* monoclinic HfO2 (P21/c), Ti on Hf's site next to interstitial H, net spin 1 μB at charge -2 and 2 μB at charge -3: HSE06 (remark: the pair isn't bound at some charges) transition level above valence band (-2/-3) 5.51 eV, transition level below conduction band (-2/-3) 0.21 eV
* Al<sub>2</sub>SiO<sub>5</sub> glass, one Kr atom, deepest energy well in a single cell, centered 2.55 Å from the closest atom of the undisturbed matrix, with a closest contact of 2.76 Å between Kr and O: PBE0-D3(BJ) on r²SCAN+rVV10 geometries (remark: not checked against measurements; a learned potential made the glass; bonds of the glass change; counted from a lower form of the glass) solution energy (from the free gas, negative if bound) 1.20 eV
* N on O's site in amorphous Ga-Zn oxide (Ga:Zn = 1:2), mean over sites, Fermi level at the conduction band minimum, against ½N2 and ½O2: HSE06 (remark: a learned potential made the glass; not checked against measurements, and a related check on crystals missed) formation energy (charge +1) 5.98 eV, formation energy (charge -1) 3.46 eV
* GaF3(01-12) with one added GaF3 unit, ligand transfer F* + SiCl2(CH3)2 → Cl* + SiFCl(CH3)2, which hands Cl to the added Ga atom (originally bonded to 6 F), 2.01 nm² cell: transition-state theory on r²SCAN+rVV10 (remark: this method missed its lab check on barriers; a bond has opened before the start, over an unknown barrier; a higher saddle may lie on the way; the barrier may be largely the molecule's release from another site) log10 of the rate constant of crossing the barrier in s⁻¹ (from the adsorbed state, 150 °C) -2.2, log10 of the rate constant of crossing the barrier in s⁻¹ (from the adsorbed state, 250 °C) 0.7, log10 of the rate constant of crossing the barrier in s⁻¹ (from the adsorbed state, 350 °C) 2.6
* amorphous hydrogenated silicon carbide (a-SiC:H) containing 42 at.% hydrogen (Si<sub>40</sub>C<sub>44</sub>H<sub>60</sub> model), reaction Si-CH3 + HBr → Si-Br + CH4 of one molecule with one Si-CH3 bond, one Si–C bond (1.88 Å, chosen for a low saddle-point energy), Si under attack 4-fold coordinated by C, leaving C shared by 3 H and 1 Si at 106°, 108° and 120° to the bond: rev-vdW-DF2 on r²SCAN+rVV10 geometries (remark: not checked against measurements; the glass is a bond-switching model) energy of the molecule beside the bond before it reacts (relative to the free gas and the empty glass) 0.63 eV
* diamond-cubic Ge (Fd-3m), As on Ge's site next to a vacancy of Ge, at the measured lattice, charge 0, spin 1/2, about Cs symmetry, nucleus: Ge with 4 Ge at 2.44 to 2.48 Å, 2.48 Å from the atom with the most spin, mean of 2 alike: HSE06 (remark: probably depends on the cell's size; sensitive to the k-mesh; rough, as it's sensitive to the k-mesh; the isotropic part lacks core polarization) principal ⁷³Ge hyperfine value (smallest in size) -3.56 MHz, principal ⁷³Ge hyperfine value (middle in size) -4.38 MHz, principal ⁷³Ge hyperfine value (largest in size) -11.3 MHz
* the reaction CO* → C* + O* on Mo(110) precovered with 8.9 Cl per nm², 1.12 nm² cell: harmonic transition-state theory on RPBE//rev-vdW-DF2 (remark: the barrier may be too high, as the path starts above the reactants' lowest state; any barrier to entering the layer is left out) log10 of the reaction probability per collision from the gas (300 °C, if the layer doesn't block it) -16.2
* a-InGaO (In:Ga = 3:1), O atom (neighbours In at 2.10 Å (which has 5 O), In at 2.13 Å (4 O), In at 2.19 Å (6 O), In at 2.27 Å (7 O); 2.68 Å from the defect) at an O vacancy holding one H (charge +1; as H on metal; the missing O was bonded to 4 In; nearest metals In at 1.9 Å, In at 2.3 Å, In at 2.6 Å, In at 2.8 Å and In at 3.3 Å): r2SCAN (remark: not checked against measurements; a learned potential made the glass; without the cell's charged background, about 0.2 eV higher per unit of positive charge; with the core hole its sign may differ) initial-state O 1s binding-energy shift (relative to its element's mean in the defect-free film) 0.71 eV, initial-state O 1s binding-energy shift (relative to the same atom without the defect) 0.35 eV
* CH<sub>4</sub> on MgO(111) after fluorination, bearing 13.1 bridging F per square nanometre, coverage 1.09 × 10¹⁴ cm⁻², molecular state: r²SCAN+rVV10 (remark: not checked against measurements) adsorption energy (negative if bound) -0.10 eV
* reaction IrCp(CO)2* → Ir(cyclo[CCHCHCHCH])(CO)2* + H* on Ir(111) precovered with 3.7 NH per nm², supercell area of 1.61 nm²: RPBE//rev-vdW-DF2 (remark: the layer has a lower arrangement that the search missed; the layer rearranges into a higher form than its reference, and a lower one may exist; the search may have missed a lower arrangement of the layer) energy of the transition state relative to the gas-phase reactant 0.24 eV, energy of the transition state less that on the clean surface, both relative to the gas 0.92 eV
* Zn-Ti co-doped wurtzite GaN with 8.33% Zn and 8.33% Ti on the cation sites, (0001) layer under equibiaxial strain of 0%, one Ga<sub>40</sub>Zn<sub>4</sub>Ti<sub>4</sub>N<sub>48</sub> special quasi-random cell, domain-wall-free polarity inversion through the h-BN-like layered structure: r2SCAN (remark: not checked against measurements) switching barrier 463.1 meV per formula unit, energy of the reversed state relative to the start, with the dopants left in place 1.7 meV per formula unit, spontaneous polarization (half the charge switched along c) 131.2 μC/cm²
* ordered Hf<sub>0.5</sub>Zr<sub>0.5</sub>O<sub>2</sub> (Pc, No. 7), W–vacancy complex (WHf–VO), chemically ordered alloy, most stable configuration at every charge state: r2SCAN (remark: not checked against measurements) lowest principal value of the elastic dipole (positive if it expands the crystal) (charge +4, Fermi level at the valence band top) -10.4 eV, middle principal value of the elastic dipole (positive if it expands the crystal) (charge +4, Fermi level at the valence band top) 1.7 eV, highest principal value of the elastic dipole (positive if it expands the crystal) (charge +4, Fermi level at the valence band top) 11.4 eV
* adsorbed zinc cluster of 6 atoms on single-layer MoTe<sub>2</sub>, minimum-energy surface-parallel geometry: r²SCAN+rVV10 shortest Zn-Zn distance within the cluster 2.45 Å, shortest distance to a surface Te atom 3.03 Å, net Bader charge on the cluster 0.40 e, net Hirshfeld spin moment on the cluster 0.0 μB, adhesion energy against the free cluster frozen in this shape (positive if bound) 2.13 eV
* gaseous Pb(OH)2, name: dihydroxolead: binary-encounter-Bethe (BEB) theory on G0W0 levels//ωB97X-D3(BJ) (remark: not checked against measurements; too low, as an outer core shell is left out) electron energy at the peak of the ionization cross section 76 eV
* wurtzite gallium mononitride, Fe–P complex (FeGa–PN), charge -1, spin 2, about Cs symmetry, nucleus: Ga with 4 N at 1.90 to 1.96 Å, 3.22 Å from the atom with the most spin, mean of 2 alike: DD-PBE0 on HSE06 geometries quadrupole coupling eQVzz/h of ⁶⁹Ga -12.7 MHz, net spin on the atom (in its Voronoi cell) 0.007 electrons
* carborundum (P6<sub>3</sub>mc, No. 186), Ta on Si's site at the Si core of the basal 30° Shockley partial, 4H polytype, Burgers vector 1/3⟨1-100⟩, line along ⟨11-20⟩, glide plane (0001), core structure: glide set, with its core atoms paired along the line, one defect per 12.3 Å of line: HSE06 on r²SCAN geometries (remark: the same calculation in r2SCAN missed its lab check in Si) binding energy to the dislocation (positive if they attract, charge +1) 0.75 eV, binding energy to the dislocation (positive if they attract, charge 0) 1.15 eV
* Ga-site-doped GaP (F-43m) with 3.9×10²⁰ Mg atoms per cm³ (1.56% of that sublattice), neutral dopants in a periodic supercell, undoped r2SCAN lattice parameters, without SOC: LAK on r²SCAN geometries (remark: not checked against measurements) number of free holes per dopant 1
* rhenium (P6<sub>3</sub>/mmc, No. 194), Rh diffusion by exchange with a vacancy, occupying the Re lattice site, associated with a missing Re atom: RPBE on r²SCAN geometries (remark: not checked against measurements) migration barrier (in all three dimensions) 1.92 eV, top of the highest hop in which the guest moves (above the lowest guest-vacancy pair) 1.92 eV, solute-vacancy binding energy (positive if they attract) 0.06 eV
* reaction Rh(CH2CHCHCH2)(Cp)* → Rh(CH2CHCHCH)(Cp)* + H* on Rh(100): harmonic transition-state theory on r²SCAN+rVV10//rev-vdW-DF2 (remark: the same calculation in rev-vdW-DF2 missed its lab check on barriers; it probably has a faster way to split) log10 of the reaction probability per collision from the gas (300 °C) 0.0
* Cu<sub>2</sub>Al<sub>3</sub> (P-3m1, No. 164), free-standing 0.41 nm thick (11-20) film, 2-atomic-layer-thick film: RPBE on rescaled r²SCAN geometries (remark: this method missed its lab check on elements' work functions) work function 4.32 eV
* wurtzite aluminium nitride, Co atom occupying an Al lattice site (CoAl), charge 0, spin 2, about Cs symmetry, nucleus: Al with 4 N at 1.88 to 1.90 Å, 3.13 Å from the atom with the most spin, mean of 2 alike: DD-PBE0 on HSE06 geometries quadrupole coupling eQVzz/h of ²⁷Al 1.57 MHz, net spin on the atom (in its Voronoi cell) 0.007 electrons
* alpha-phase Al<sub>2</sub>O<sub>3</sub> with a clean exposed (0001) plane, ordered monolayer of the carboxylic acid C8H8O2 (R-COOH → RCOO* + H*, R = benzyl, H* on a surface anion), molecules packed at 5.11 per nm², 2 to a cell: rev-vdW-DF2 (remark: includes a rearrangement of the surface) mean number of bonds to the surface 2 per molecule, mean bond length from the molecule's O to the surface's Al 1.92 Å
* amorphous SiO2 with 4.1 OH per nm², band of the O-H stretch of hydrogen-bonded OH bonded to Si (one mode per cell) at the reacting site before the step O-H* + O-Hf(OMe)3* → (O)2Hf(OMe)2* + MeOH (earlier: Hf(OMe)4 monomer binds at O-H and loses OMe as MeOH), 1.5 nm² cell: PBEsol (remark: not checked against measurements; one small patch, and a learned potential made the glass; rough, from few k-points) infrared intensity (per cell, summed over both in-plane directions) 1800 km/mol
* dititanium nitride (P4<sub>2</sub>/mnm, No. 136), In diffusion by exchange with a vacancy, occupying the Ti lattice site, associated with a missing Ti atom: optB86b-vdW on r²SCAN geometries (remark: not checked against measurements; activation energies built on it missed their lab check) migration barrier (along [001]) 2.33 eV, upper bound on the migration barrier (in all three dimensions) 2.95 eV, top of the highest hop in which the guest moves (above the lowest guest-vacancy pair) 0.65 eV
* diffusion of the interstitial F along the coherent interface of C54 TiSi2(001) with O-terminated α-quartz SiO2(0001), surface unit cell ratio 1:1, rotation angle 0.1°, SiO<sub>2</sub> strain -2.9% and -3.4%, axis convention a < b < c: r2SCAN (remark: this method missed its lab check; an idealized interface; some host atoms leave their sites in the lowest form) migration barrier in the easiest direction minus the bulk's 1.35 eV, migration barrier in the easiest direction minus the bulk's, plus the segregation energy -2.39 eV
* LuPdGe (Imm2, No. 44), r²SCAN geometry, a < c < b setting: r²SCAN + spin-orbit coupling ballistic conductance per area (across the (001) plane) 0.217 ×10¹⁵ S/m², ballistic conductance per area (across the (100) plane) 0.412 ×10¹⁵ S/m², ballistic conductance per area (across the (010) plane) 0.206 ×10¹⁵ S/m², ballistic conductance per area (across the (110) plane) 0.407 ×10¹⁵ S/m², ballistic conductance per area (across the (101) plane) 0.375 ×10¹⁵ S/m², ballistic conductance per area (across the (011) plane) 0.216 ×10¹⁵ S/m²
* the product complex of the gas-phase ligand exchange IrCl(CO)3 + Al(C2H5)3 → Ir(C2H5)(CO)3 + Al(C2H5)2Cl, singlet: ωB97X-D3(BJ) entropy at 298 K and 1 bar relative to the separated reactants -196.8 J/(mol K), Ir-Al distance (additional bond between the two reactants) 2.58 Å, Ir-Al Mayer bond order (additional bond between the two reactants) 0.51, total Hirshfeld charge on the first reactant's atoms 0.17 e
* wurtzite Al<sub>0.75</sub>Sc<sub>0.25</sub>N doped with Zr (6.25% of cation sites), charge-compensated by cation vacancies (2.08% of cation sites), (0001) film, -3% biaxial strain, one Al<sub>32</sub>Sc<sub>12</sub>Zr<sub>3</sub>N<sub>48</sub> SQS, lowest-barrier unconstrained switching path found, 48 f.u.: LDA (remark: not checked against measurements) switching barrier 76.4 meV per formula unit
* amorphous oxide with a metal composition of In:Ga:Zn = 5:1:3, Zn atom (neighbours O at 1.90, 2.00 and 2.05 Å; H at 1.62 Å; nearest metal In at 2.75 Å; 1.62 Å from the defect) at an O vacancy holding one H (charge -1; as H on metal; the missing O was bonded to 3 In and 1 Zn; nearest metals In at 2.0 Å, In at 2.0 Å, Zn at 2.3 Å, In at 2.5 Å and In at 3.7 Å): r2SCAN (remark: not checked against measurements; a learned potential made the glass; it may ionize in a larger cell; metals trap two of the electrons, and in HSE06 such forms are almost never as stable as charge +1; without the cell's charged background, about 0.2 eV higher per unit of positive charge; with the core hole its sign may differ) initial-state Zn 1s binding-energy shift (relative to its element's mean in the defect-free film) -0.01 eV, initial-state Zn 1s binding-energy shift (relative to the same atom without the defect) 0.20 eV
* amorphous In-Ga-Zn oxide (In:Ga:Zn = 2:1:2), In atom (with a share of the trapped electrons; neighbours O at 2.07, 2.12, 2.27 and 2.43 Å; nearest metal Zn at 2.56 Å; 2.67 Å from the defect) at interstitial H (charge -1; as a hydroxyl; nearest metals Zn at 2.4 Å, Zn at 2.5 Å, In at 2.7 Å, In at 2.9 Å and In at 3.0 Å): r²SCAN ΔSCF (remark: not checked against measurements; a learned potential made the glass; it may ionize in a larger cell; metals trap two of the electrons, and in HSE06 such forms are almost never as stable as charge +1; includes a lasting rearrangement of the glass; without the cell's charged background, about 0.2 eV higher per unit of positive charge) core-level In 3d binding-energy shift (relative to its element's mean in the defect-free film) -0.77 eV
* reaction Ni(CH2CHCH2)Cp(g) + 3/2 CH3OH(g) → Ni(s) + 8/3 CH3CHCH2(g) + 3/2 CO(g): r²SCAN+rVV10//rev-vdW-DF2 (remark: this method missed its lab check, putting depositions too far uphill) electronic reaction energy 0.23 eV, reaction free energy with each gas at 1 bar (200 °C) -1.34 eV, reaction free energy with each gas at 1 bar (300 °C) -1.64 eV, reaction free energy with each gas at 1 bar (400 °C) -1.93 eV
* polar orthorhombic Hf<sub>0.5</sub>Zr<sub>0.5</sub>O<sub>2</sub>(111) thin film (space group Pca2_1) with iridium (111) top and bottom electrodes shorted together, 6 cation planes thick, ordered alloy, fcc Ir strained to fit the film, abrupt single-domain model, polarization counted from cubic fluorite, with 1/2 O added for each outermost cation at its top interface, polarized toward the top interface: r²SCAN+rVV10 (remark: not checked against measurements) shift of the top interface's electron barrier from the stoichiometric interface's 0.36 eV